First-principles data

According to r2SCAN+U, (NH4)3Cu4F11 (C2) has a largest atomic moment of 0.80 μB, a magnetisation of 0.00 T and a lead of parallel spins over the best other order of -12 meV per magnetic atom. According to r2SCAN+rVV10, Rb8Cu5Pd7S16 (P-1) (remark: the magnetic order is undecided) has a largest atomic moment of 0.37 μB, a magnetisation of 0.01 T and a lead of parallel spins over the best other order of -18.1 meV per magnetic atom. At the r2SCAN level, V3In2Sn5 (Amm2) shows a largest atomic moment of 2.54 μB, a magnetisation of 0.00 T, a size of the spin polarisation at Fermi level of 0.00 % and a lead of parallel spins over the best other order of -237 meV per magnetic atom. At the r2SCAN level, Ir3Co (I4/mmm) shows a largest atomic moment of 2.08 μB, a magnetisation of 0.57 T, a size of the spin polarisation at Fermi level of 22 % and a lead of parallel spins over the best other order of 5 meV per magnetic atom. At the r2SCAN level, Nb2FeCo2Sb3 (R3m) shows a largest atomic moment of 2.87 μB, a magnetisation of 0.00 T, a size of the spin polarisation at Fermi level of 0.00 % and a lead of parallel spins over the best other order of -32 meV per magnetic atom. According to r2SCAN, V2Hf6Sr4Ba3As2O17 (I4/mmm) has a largest atomic moment of 2.04 μB, a magnetisation of 0.00 T, a size of the spin polarisation at Fermi level of 0.00 % and a lead of parallel spins over the best other order of -243 meV per magnetic atom. According to r2SCAN, BaCu4O5 (I4/mmm) has a largest atomic moment of 0.50 μB, a magnetisation of 0.00 T, a size of the spin polarisation at Fermi level of 0.00 % and a lead of parallel spins over the best other order of -87 meV per magnetic atom. At the r2SCAN level, Ti3Se4 (P63/m) shows a largest atomic moment of 0.60 μB, a magnetisation of 0.00 T, a size of the spin polarisation at Fermi level of 9 % and a lead of parallel spins over the best other order of -4 meV per magnetic atom.